Hf2AsP in R3m, Sc substituting for Hf (site 2 of 2), 1 in 26 / DFT (PBEsol) / substitutional energy -0.29 eV
6H-barium ruthenate in P63/mmc, yttrium incorporated on the barium sublattice (YBa) (site 1 of 2), 1 in 6 / r2SCAN+rVV10 / substitutional energy -0.89 eV